DFT results

H interstitial near the HfO2–Si(001) interface, 7.9 Å into the Si from interface 2, the lower (001) face of Si against HfO2, bonded to 2 Si at charge +1, bonded to 1 Si at charge -1
functional: hybrid DFT (HSE06)
remark: one site in one model; a metastable level; this method missed its lab check
transition level above valence band of Si (0/-1): 0.71 eV
transition level below conduction band of Si (0/-1): 0.41 eV
transition level above valence band of amorphous HfO2 (0/-1): 3.49 eV
transition level below conduction band of amorphous HfO2 (0/-1): 2.07 eV